DFT results

formula, symmetry, functional, bulk modulus [GPa]
tetragonal Ga2GeSr5, I4/mcm, r2SCAN, 28
monoclinic AsCa2NiO6, P21/m, r2SCAN+U, 155
monoclinic BiO6PdSr2, P21/c, r2SCAN, 140
monoclinic C6Nb5Zr, C2/m, r2SCAN, 298